Computed values

We ran HSE06@PBE on Cs3AgO (P63/mmc) and found that its theoretical band gap is 2.59 eV.
When TaMoCo6 (P4/mmm) is calculated with MACE-MPA-0 (machine-learned potential) (remark: without LO-TO splitting), the highest zone-center phonon frequency is 240 cm-1.